According to DFT (PBEsol), a neutral Ti vacancy in TiTaSb in I4/mmm (30-atom cell, from the pure elements) has a formation energy of 1.3 eV.

According to SevenNet-l3i5 (machine-learned potential), Ca4Pt4Si3Ge in R3 has an isotropic aggregate V$_S$ of 1.010 km s⁻¹ and a Debye temperature Θ$_D$ from the average sound velocity of 122.3 K.